Calculated properties

## an O vacancy with added S near the interface of amorphous Al2O3 on β-Ga2O3(-201), 1.1 Å into the amorphous Al2O3 from interface 1
HSE06 hybrid DFT results
remark: one site in one model; includes a wider rearrangement of the stack; this method missed its lab check
(+2/0) trap energy level above the β-Ga₂O₃ valence band (ET − EV): 2.10 eV